OFR2 run on ordered Sn0.4Si0.2Ge0.4 in C2/m finished: computed band gap = 0.00 eV
PBEsol+DMFT run on Ag3MnF7 in Cm finished: max. long-lived d moment (PM state) = 2.954 Bohr magnetons, largest instantaneous d-electron local moment = 3.068 Bohr magnetons
vdW-DF3-opt2 run on TiGeO4 in I4_1/a finished: computed band gap = 2.64 eV
EAM (force field) run on NiCuAl4 in P-3m1 (remark: doubtful: it relaxed to a cell whose proportions differ from the given one's by over 8%) finished: c44 = 33.47 GPa, νH = 0.329, aggregate compressional wave velocity VP = 5.743 km/s, transverse sound velocity vt of the polycrystalline aggregate = 2.900 km/s, θD^el = 392.5 K
BLYP run on WPtAu in P4/nmm, (100)-oriented surface, slab thickness = 4.2 Å (remark: doubtful: it includes the strain energy of another functional's geometry) finished: surface energy σ = 1.24 J m-2
HSE06 run on InGaS3 in P6_1, Cl_S defect (site 2 of 3), on 1 of 18 sublattice sites finished: cell parameter a = 6.845 angstrom, cell parameter along the c axis = 18.35 angstrom, average distance from the impurity site to the 3 nearest atoms = 2.808 angstrom, volumetric strain based on volume per atom = 2.061 %
LDA run on Mg4YAg in Pmma, (001)-oriented surface, slab thickness = 15.3 Å finished: DOS near EF (about ±0.2 eV) = 0.643 states/eV per atom
PBEsol run on SrNiIn4 in Cmcm finished: mean atomic volume = 22.8 Å³/atom
r2SCAN50 run on InBiO4 in P2/c, N substituting for O (next to 2 Bi and 1 In), 1 in 16 finished: computed largest gap near EF = 3.574 eV, computed highest occupied to lowest unoccupied eigenvalue gap = 3.574 eV, net magnetic moment of the simulation cell (spin only) = 1 Bohr magnetons, highest spin moment of any atom = 0.729 Bohr magnetons
PET-OMAD-S (machine-learned potential) run on LaRh2PtB in P4/mmm, neutral N interstitial, 30-atom cell, from the pure elements finished: E_form = 0.38 eV
PBEsol run on Cd4ZnSSe4 in R3m finished: mean atomic volume = 26.2 Å³/atom
PET-OMAD-S (machine-learned potential) run on Mg2Ru2P in P4/mbm finished: G_Hill = 59.94 GPa, Hill Young's modulus EH = 156.3 GPa, c11 = 276.0 GPa, c12 = 165.6 GPa, c13 = 53.07 GPa, c33 = 178.1 GPa
PBEsol run on M-type GdTaO4 in C2/c, Cl substituting for O (4-fold site), 1 in 16 finished: cell parameter a = 7.000 angstrom, cell length b = 11.22 angstrom, cell parameter along the c axis = 5.117 angstrom, mean separation between the doped site and its nearest neighbour (NN) = 2.428 angstrom, volumetric strain based on volume per atom = 5.691 %
PET-OMat-S (machine-learned potential) run on Zn2Ge2P3Sb in C2 finished: mean atomic volume = 22.5 Å³/atom
PBEsol run on YRhNiB2C in I-4m2, (100)-oriented surface, slab thickness = 3.6 Å finished: DOS near EF (about ±0.2 eV) = 0.480 states/eV per atom
HISS+SOC run on Cd2SnBr6 in C2/m finished: computed Eg (direct) = 3.793 eV
PBEsol+D3 run on LaH2I in P-3m1, sheet, 2 layers finished: electron affinity (EA) = 3.79 eV
LDA run on Cr4BiSe8 in R-3m, Fe_Cr defect (site 1 of 2), on 1 of 8 sublattice sites finished: DOS near EF (about ±0.4 eV) = 0.678 states/eV per atom, spin polarization ratio near the Fermi energy = 39.88 %, net magnetic moment of the simulation cell (spin only) = 21.78 Bohr magnetons, highest spin moment of any atom = 2.940 Bohr magnetons
r2SCAN run on AlB3N4 in R3m, (11-20)-oriented surface, slab thickness = 6.7 Å finished: surface energy σ = 1.50 J m-2
r2SCAN+SOC run on Pt4GeSi in P4/mmm, Sn substituting for Ge, 1 in 4 finished: DOS near EF (about ±0.4 eV) = 0.274 states/eV per atom
PET-OMat-S+D3(BJ) (machine-learned potential) run on In2GaP2As in Cm, Cd_In defect (next to 1 As and 3 P), on 1 of 12 sublattice sites finished: substitution energy E_sub = 0.59 eV
HSE06 run on La4GeP2 in Cmcm, (110)-oriented surface, slab thickness = 8.1 Å finished: workfunction = 2.34 eV
r2SCAN+SOC run on W5Mo2 in R-3m finished: DOS near EF (about ±0.4 eV) = 0.459 states/eV per atom
TASK run on RhPoAt in C2/m, sheet, 3 layers finished: electron affinity (EA) = 3.74 eV
SevenNet-l3i5 (machine-learned potential) run on AuIn2SnBi in P3m1 finished: lowest zone-centre optic mode frequency (negative when imaginary) = 19.25 cm^-1
HSE06 run on La5GaAl2 in I4/mcm, Zn substituting for Al, 1 in 8 finished: DOS near EF (about ±0.4 eV) = 0.830 states/eV per atom
PBEsol run on Au2GeSb in R-3m, (11-20)-oriented surface, slab thickness = 5.9 Å finished: workfunction = 4.74 eV
AM05 run on SrMn2Ge2 in Fmmm (remark: doubtful: it relaxed to a cell whose proportions differ from the given one's by over 8%) finished: mean atomic volume = 18.1 Å³/atom
LDA run on NbMoS3Se in Cm, sheet, 1 layer thick finished: net spin moment = 0.00 μB/atom
r2SCAN run on ordered CdS0.75Se0.25 in R3m, Al_Cd defect (site 1 of 8), on 1 of 24 sublattice sites finished: computed highest occupied to lowest unoccupied eigenvalue gap = 0.000 eV
PBEsol run on UGe3 in Pm-3m, (111) surface, 4.8 Å film finished: DOS near EF (about ±0.2 eV) = 2.413 states/eV per atom
r2SCAN+D3(BJ) run on LiH3NI in P2_1, Va_H⁰ defect (site 1 of 3), 24-atom supercell, referenced to the pure elements finished: E_form = 2.55 eV